Relaxed structures from a DFT study of the reaction Te (adatom) + P (top layer) → Te (top layer) + P (adatom) (incorporation of an adatom) on clean GaP(110)

They can include metastable forms, forms that only their symmetry keeps from distorting, and reference structures, such as a clean host or a free molecule. Many lattices were held, and may come from another functional. Learned potentials proposed many of the starting structures, and made any amorphous part.

A slab (30 Ga, 12 H, 30 P and 1 Te atoms), relaxed in r2SCAN+rVV10 with the first 24 atoms held:
73
Lattice="11.5332 0 0 0 10.8736 0 0 0 22.5" pbc="T T F"
H 1.922 3.625 6
H 5.767 3.625 6
H 9.611 3.625 6
H 1.922 9.062 6
H 5.767 9.062 6
H 9.611 9.062 6
H 0 0.534 6.114
H 3.844 0.534 6.114
H 7.689 0.534 6.114
H 0 5.97 6.114
H 3.844 5.97 6.114
H 7.689 5.97 6.114
P 0 1.359 7.282
P 3.844 1.359 7.282
P 7.689 1.359 7.282
Ga 1.922 2.718 7.282
Ga 5.767 2.718 7.282
Ga 9.611 2.718 7.282
P 0 6.796 7.282
P 3.844 6.796 7.282
P 7.689 6.796 7.282
Ga 1.922 8.155 7.282
Ga 5.767 8.155 7.282
Ga 9.611 8.155 7.282
Ga 7.69 5.354 9.137
P 1.922 3.992 9.235
P 5.762 3.999 9.225
P 9.614 4 9.212
Ga 0.002 5.369 9.18
Ga 3.837 5.37 9.187
P 1.923 9.452 9.223
P 5.757 9.461 9.213
P 9.62 9.468 9.208
Ga 0.007 10.815 9.185
Ga 3.839 10.81 9.181
Ga 7.688 10.807 9.178
P 7.699 6.807 10.996
P 7.696 1.232 11.138
Ga 1.911 2.604 11.134
Ga 5.777 2.595 11.11
Ga 9.622 2.599 11.091
P 0.01 6.748 11.112
P 3.822 6.735 11.134
Ga 5.741 8.099 11.11
Ga 9.641 8.131 11.118
P 3.851 1.242 11.16
P 11.528 1.23 11.166
Ga 1.913 8.143 11.165
Ga 7.708 5.353 12.787
P 5.794 4.026 12.941
P 9.604 4.008 12.922
P 1.916 4.034 13.014
Ga 11.508 5.368 13.04
Ga 3.868 5.359 13.081
P 5.811 9.376 13.116
P 9.594 9.414 13.122
P 1.885 9.524 13.147
Ga 3.893 10.78 13.146
Ga 7.689 10.845 13.178
Ga 11.449 0.053 13.279
Ga 5.721 7.571 14.609
Ga 9.715 7.609 14.597
Ga 1.936 7.689 14.566
Ga 1.689 2.431 14.666
Ga 9.346 2.772 14.902
Ga 6.368 2.964 14.938
P 7.738 6.35 14.964
P 7.714 1.109 15.177
P 0.066 6.46 15.173
P 3.809 6.469 15.198
P 11.316 1.377 15.275
Te 3.971 1.407 15.38
P 7.824 4.469 16.181

A slab (30 Ga, 12 H, 30 P and 1 Te atoms), relaxed in r2SCAN+rVV10 with the first 24 atoms held:
73
Lattice="11.5332 0 0 0 10.8736 0 0 0 22.5" pbc="T T F"
H 1.922 3.625 6
H 5.767 3.625 6
H 9.611 3.625 6
H 1.922 9.062 6
H 5.767 9.062 6
H 9.611 9.062 6
H 0 0.534 6.114
H 3.844 0.534 6.114
H 7.689 0.534 6.114
H 0 5.97 6.114
H 3.844 5.97 6.114
H 7.689 5.97 6.114
P 0 1.359 7.282
P 3.844 1.359 7.282
P 7.689 1.359 7.282
Ga 1.922 2.718 7.282
Ga 5.767 2.718 7.282
Ga 9.611 2.718 7.282
P 0 6.796 7.282
P 3.844 6.796 7.282
P 7.689 6.796 7.282
Ga 1.922 8.155 7.282
Ga 5.767 8.155 7.282
Ga 9.611 8.155 7.282
P 1.925 4.013 9.219
P 5.763 4.018 9.212
P 9.614 4.021 9.204
Ga 0.002 5.373 9.173
Ga 3.845 5.378 9.184
Ga 7.688 5.375 9.176
P 1.923 9.437 9.232
P 5.762 9.446 9.219
P 9.613 9.45 9.211
Ga 0.003 10.806 9.182
Ga 3.841 10.806 9.183
Ga 7.689 10.801 9.168
P 3.844 1.291 11.134
P 7.698 1.309 11.073
P 11.529 1.279 11.127
Ga 1.91 2.643 11.115
Ga 5.771 2.652 11.106
Ga 9.621 2.66 11.095
P 7.69 6.717 11.116
P 11.523 6.703 11.122
Ga 1.917 8.071 11.142
Ga 5.766 8.078 11.116
Ga 9.614 8.084 11.104
P 3.847 6.692 11.156
P 1.898 4.038 13.037
P 5.802 3.968 13.038
P 9.572 3.967 13.028
P 5.823 9.486 13.026
P 9.606 9.473 13.01
Ga 3.865 10.759 13.041
Ga 7.736 0.053 13.061
Ga 7.692 5.383 13.093
Ga 11.475 5.371 13.102
P 1.899 9.479 13.068
Ga 11.498 10.859 13.133
Ga 3.878 5.35 13.156
Ga 1.919 7.69 14.549
Ga 5.793 7.734 14.543
Ga 9.595 7.735 14.54
Ga 1.627 2.399 14.629
Ga 6.084 2.54 14.852
Ga 9.499 2.492 14.855
P 7.694 6.574 15.148
P 11.513 6.577 15.144
P 11.366 1.134 15.224
P 3.864 6.599 15.166
P 7.538 0.66 15.317
Te 3.834 1.22 15.403
P 7.808 2.667 16.39

A slab (30 Ga, 12 H, 30 P and 1 Te atoms), relaxed in r2SCAN+rVV10 with the first 24 atoms held:
73
Lattice="11.5332 0 0 0 10.8736 0 0 0 22.5" pbc="T T F"
H 1.922 3.625 6
H 5.767 3.625 6
H 9.611 3.625 6
H 1.922 9.062 6
H 5.767 9.062 6
H 9.611 9.062 6
H 0 0.534 6.114
H 3.844 0.534 6.114
H 7.689 0.534 6.114
H 0 5.97 6.114
H 3.844 5.97 6.114
H 7.689 5.97 6.114
P 0 1.359 7.282
P 3.844 1.359 7.282
P 7.689 1.359 7.282
Ga 1.922 2.718 7.282
Ga 5.767 2.718 7.282
Ga 9.611 2.718 7.282
P 0 6.796 7.282
P 3.844 6.796 7.282
P 7.689 6.796 7.282
Ga 1.922 8.155 7.282
Ga 5.767 8.155 7.282
Ga 9.611 8.155 7.282
P 1.923 4.011 9.217
P 5.767 4.012 9.217
P 9.612 4.002 9.218
Ga 3.845 5.372 9.176
Ga 7.698 5.367 9.173
Ga 11.526 5.366 9.174
P 1.917 9.455 9.209
P 5.772 9.456 9.209
P 9.611 9.451 9.224
Ga 3.844 10.807 9.184
Ga 7.693 10.816 9.184
Ga 11.53 10.815 9.184
P 3.846 1.297 11.135
P 7.693 1.278 11.138
P 11.53 1.278 11.138
Ga 1.905 2.646 11.117
Ga 5.785 2.647 11.116
Ga 9.612 2.65 11.128
P 3.846 6.733 11.102
P 7.712 6.706 11.115
P 11.511 6.705 11.117
Ga 1.894 8.059 11.079
Ga 5.797 8.06 11.078
Ga 9.612 8.117 11.149
P 1.941 4.023 13.012
P 5.749 4.024 13.011
P 1.884 9.428 12.99
P 5.809 9.428 12.991
Ga 3.847 10.699 12.98
P 9.612 4.021 13.055
Ga 0.006 5.378 13.101
Ga 3.845 5.407 13.075
Ga 7.685 5.378 13.098
P 9.612 9.519 13.091
Ga 0.025 0.013 13.166
Ga 7.666 0.013 13.167
Ga 1.922 7.708 14.544
Ga 5.768 7.706 14.544
Ga 9.61 2.303 14.627
Ga 9.612 7.719 14.555
Ga 1.93 2.626 14.886
Ga 5.758 2.627 14.886
P 3.845 6.573 15.147
P 0.063 1.221 15.222
P 7.625 1.222 15.223
P 0.002 6.573 15.152
P 7.689 6.572 15.15
Te 3.848 0.262 15.595
P 3.843 2.675 16.271

A slab (30 Ga, 12 H, 30 P and 1 Te atoms), relaxed in r2SCAN+rVV10 with the first 24 atoms held:
73
Lattice="11.5332 0 0 0 10.8736 0 0 0 22.5" pbc="T T F"
H 1.922 3.625 6
H 5.767 3.625 6
H 9.611 3.625 6
H 1.922 9.062 6
H 5.767 9.062 6
H 9.611 9.062 6
H 0 0.534 6.114
H 3.844 0.534 6.114
H 7.689 0.534 6.114
H 0 5.97 6.114
H 3.844 5.97 6.114
H 7.689 5.97 6.114
P 0 1.359 7.282
P 3.844 1.359 7.282
P 7.689 1.359 7.282
Ga 1.922 2.718 7.282
Ga 5.767 2.718 7.282
Ga 9.611 2.718 7.282
P 0 6.796 7.282
P 3.844 6.796 7.282
P 7.689 6.796 7.282
Ga 1.922 8.155 7.282
Ga 5.767 8.155 7.282
Ga 9.611 8.155 7.282
Ga 3.843 5.358 9.143
P 1.918 4 9.218
P 5.769 4.001 9.219
P 9.611 3.984 9.237
Ga 7.7 5.367 9.181
Ga 11.52 5.367 9.181
P 1.908 9.466 9.208
P 5.78 9.466 9.208
P 9.61 9.455 9.224
Ga 3.844 10.8 9.172
Ga 7.698 10.818 9.187
Ga 11.522 10.818 9.187
P 3.842 6.816 11.003
P 3.843 1.233 11.134
Ga 1.901 2.586 11.092
Ga 5.786 2.586 11.092
Ga 9.612 2.611 11.15
P 7.722 6.743 11.117
P 11.498 6.743 11.116
Ga 1.87 8.103 11.1
Ga 5.815 8.101 11.099
P 7.69 1.229 11.171
P 11.531 1.228 11.171
Ga 9.61 8.176 11.186
Ga 3.843 5.349 12.784
P 1.939 4.02 12.909
P 5.747 4.02 12.908
P 9.61 4.019 13.037
Ga 0.006 5.355 13.042
Ga 7.68 5.355 13.042
Ga 3.845 10.659 13.021
P 1.89 9.372 13.11
P 5.798 9.37 13.108
P 9.611 9.575 13.181
Ga 0.063 0.081 13.307
Ga 7.625 0.081 13.304
Ga 1.841 7.566 14.602
Ga 5.841 7.564 14.601
Ga 9.608 7.71 14.564
Ga 9.608 2.366 14.698
Ga 2.106 2.924 14.971
Ga 5.577 2.927 14.97
P 3.842 6.324 14.971
P 7.745 6.455 15.174
P 11.471 6.455 15.175
P 0.135 1.456 15.267
P 7.549 1.455 15.266
Te 3.845 0.928 15.354
P 3.843 4.401 16.151

A slab (30 Ga, 12 H, 30 P and 1 Te atoms), relaxed in r2SCAN+rVV10 with the first 24 atoms held:
73
Lattice="11.5332 0 0 0 10.8736 0 0 0 22.5" pbc="T T F"
H 1.922 3.625 6
H 5.767 3.625 6
H 9.611 3.625 6
H 1.922 9.062 6
H 5.767 9.062 6
H 9.611 9.062 6
H 0 0.534 6.114
H 3.844 0.534 6.114
H 7.689 0.534 6.114
H 0 5.97 6.114
H 3.844 5.97 6.114
H 7.689 5.97 6.114
P 0 1.359 7.282
P 3.844 1.359 7.282
P 7.689 1.359 7.282
Ga 1.922 2.718 7.282
Ga 5.767 2.718 7.282
Ga 9.611 2.718 7.282
P 0 6.796 7.282
P 3.844 6.796 7.282
P 7.689 6.796 7.282
Ga 1.922 8.155 7.282
Ga 5.767 8.155 7.282
Ga 9.611 8.155 7.282
P 1.918 4.009 9.215
P 5.772 4.011 9.215
P 9.611 3.997 9.231
Ga 3.844 5.363 9.169
Ga 7.697 5.373 9.186
Ga 11.526 5.373 9.186
P 9.611 9.449 9.223
P 1.918 9.457 9.21
P 5.772 9.458 9.209
Ga 3.845 10.806 9.174
Ga 7.694 10.812 9.178
Ga 11.528 10.811 9.177
P 3.845 1.289 11.125
P 7.693 1.255 11.146
P 11.53 1.253 11.146
Ga 1.901 2.638 11.109
Ga 5.788 2.64 11.108
P 7.7 6.719 11.128
P 11.524 6.718 11.129
P 3.844 6.754 11.066
Ga 1.902 8.085 11.098
Ga 5.787 8.084 11.097
Ga 9.612 8.095 11.135
Ga 9.613 2.648 11.153
P 1.934 4.091 12.975
P 5.756 4.095 12.973
Ga 3.85 10.672 12.962
P 9.612 4.071 13.062
Ga 3.844 5.53 13.074
P 5.762 9.349 13.065
P 1.934 9.352 13.064
P 9.613 9.432 13.098
Ga 0.03 10.766 13.12
Ga 7.663 10.767 13.12
Ga 0.009 5.458 13.162
Ga 7.682 5.46 13.162
Ga 9.611 2.296 14.535
Ga 1.718 2.444 14.532
Ga 5.973 2.449 14.53
Ga 9.616 7.697 14.682
Ga 2.036 7.836 14.898
Ga 5.659 7.832 14.899
P 7.719 1.141 15.17
P 11.504 1.139 15.171
P 0.056 6.595 15.236
P 7.643 6.595 15.236
Te 3.848 1.154 15.338
P 3.853 6.066 15.342
P 3.845 8.097 16.344

A slab (30 Ga, 12 H, 30 P and 1 Te atoms), relaxed in r2SCAN+rVV10 with the first 24 atoms held:
73
Lattice="11.5332 0 0 0 10.8736 0 0 0 22.5" pbc="T T F"
H 1.922 3.625 6
H 5.767 3.625 6
H 9.611 3.625 6
H 1.922 9.062 6
H 5.767 9.062 6
H 9.611 9.062 6
H 0 0.534 6.114
H 3.844 0.534 6.114
H 7.689 0.534 6.114
H 0 5.97 6.114
H 3.844 5.97 6.114
H 7.689 5.97 6.114
P 0 1.359 7.282
P 3.844 1.359 7.282
P 7.689 1.359 7.282
Ga 1.922 2.718 7.282
Ga 5.767 2.718 7.282
Ga 9.611 2.718 7.282
P 0 6.796 7.282
P 3.844 6.796 7.282
P 7.689 6.796 7.282
Ga 1.922 8.155 7.282
Ga 5.767 8.155 7.282
Ga 9.611 8.155 7.282
P 1.918 3.994 9.24
P 5.767 3.999 9.217
P 9.613 3.994 9.233
Ga 3.846 5.354 9.172
Ga 7.69 5.356 9.168
Ga 11.529 5.359 9.172
P 1.925 9.455 9.21
P 5.767 9.471 9.21
P 9.607 9.46 9.206
Ga 3.841 10.817 9.18
Ga 7.693 10.823 9.185
Ga 11.532 10.818 9.168
P 11.525 1.236 11.133
P 3.836 1.301 11.134
P 7.701 1.286 11.144
Ga 5.78 2.645 11.126
P 3.883 6.707 11.104
P 7.658 6.717 11.09
P 11.521 6.737 11.091
Ga 1.951 8.033 11.06
Ga 5.772 8.119 11.109
Ga 9.573 8.06 11.071
Ga 1.89 2.641 11.176
Ga 9.623 2.653 11.174
Ga 0 10.531 12.944
P 1.909 4.108 13.027
P 5.77 4.052 13.035
P 9.602 4.085 13.04
P 1.979 9.343 13.013
P 9.536 9.377 13.022
Ga 3.835 10.773 13.028
Ga 3.841 5.425 13.112
Ga 7.694 5.43 13.085
Ga 11.512 5.451 13.083
P 5.8 9.491 13.067
Ga 7.726 0.029 13.165
P 11.505 1.363 14.423
Ga 5.988 2.407 14.635
Ga 1.93 7.651 14.593
Ga 5.767 7.717 14.564
Ga 9.592 7.674 14.588
Ga 9.647 2.652 14.869
Ga 1.629 2.873 14.954
P 7.814 1.203 15.236
P 3.87 6.559 15.198
P 7.662 6.553 15.181
P 11.523 6.565 15.194
Te 3.747 1.244 15.364
P 11.429 2.343 16.467

A slab (30 Ga, 12 H, 30 P and 1 Te atoms), relaxed in r2SCAN+rVV10 with the first 24 atoms held:
73
Lattice="11.5332 0 0 0 10.8736 0 0 0 22.5" pbc="T T F"
H 1.922 3.625 6
H 5.767 3.625 6
H 9.611 3.625 6
H 1.922 9.062 6
H 5.767 9.062 6
H 9.611 9.062 6
H 0 0.534 6.114
H 3.844 0.534 6.114
H 7.689 0.534 6.114
H 0 5.97 6.114
H 3.844 5.97 6.114
H 7.689 5.97 6.114
P 0 1.359 7.282
P 3.844 1.359 7.282
P 7.689 1.359 7.282
Ga 1.922 2.718 7.282
Ga 5.767 2.718 7.282
Ga 9.611 2.718 7.282
P 0 6.796 7.282
P 3.844 6.796 7.282
P 7.689 6.796 7.282
Ga 1.922 8.155 7.282
Ga 5.767 8.155 7.282
Ga 9.611 8.155 7.282
Ga 7.69 10.793 9.139
P 1.923 4.017 9.221
P 5.755 4.029 9.209
P 9.622 4.024 9.21
Ga 0.004 5.379 9.184
Ga 3.836 5.381 9.189
Ga 7.692 5.37 9.176
P 1.921 9.424 9.243
P 5.764 9.437 9.218
P 9.615 9.441 9.214
Ga 0.006 10.806 9.182
Ga 3.837 10.801 9.18
P 7.696 1.368 11.006
P 0.018 1.308 11.125
P 3.827 1.322 11.125
Ga 5.751 2.679 11.112
Ga 9.645 2.687 11.124
P 7.697 6.667 11.131
Ga 1.912 8.033 11.147
Ga 5.763 8.015 11.087
Ga 9.621 8.036 11.091
Ga 1.912 2.721 11.168
P 3.846 6.662 11.174
P 11.521 6.665 11.161
Ga 7.699 10.763 12.78
P 5.808 9.417 12.932
P 9.6 9.433 12.937
Ga 3.86 10.671 12.92
Ga 11.513 10.781 13.04
P 5.783 3.987 13.1
P 9.599 3.966 13.124
P 1.916 4.157 13.122
P 1.901 9.426 13.058
Ga 7.7 5.403 13.171
Ga 3.917 5.513 13.317
Ga 11.449 5.514 13.293
Ga 5.941 2.243 14.61
Ga 9.661 2.155 14.594
Ga 1.691 2.4 14.559
Ga 1.917 7.733 14.707
Ga 6.074 8.18 14.919
Ga 9.307 8.183 14.911
P 7.743 0.824 14.991
P 0.005 1.011 15.2
P 7.691 6.518 15.171
P 11.385 6.843 15.247
P 3.988 6.854 15.26
Te 3.795 1.047 15.398
P 7.684 9.802 16.154
